Computed values

When ScNbO$_4$ (I4$_1$/a, no. 88) is calculated with SCAN+rVV10, the ΔE relative to P$\bar{4}$m2 is -107.6 meV/atom.